m-hafnium(IV) oxide, Ta–Sn complex (TaHf–SnHf), M_tot = 1 μ_B at q = -2, M_tot = 2 μ_B at q = -3
functional: HSE
remark: the pair isn't bound at some charges; such energies were too low in their lab check
vertical photoionization energy for electron emission from charge state -3: 0.96 eV

monoclinic ZrO2 (P21/c), Au on Zr's site, net spin 1 μB at charge -4 and 0 μB at charge -5
functional: HISS
remark: it has rearranged away from the named sites; one charge is never the lowest (negative U); an unsure charge correction; such values missed their lab check
vertical photoionization energy for electron emission from charge state -5: 2.62 eV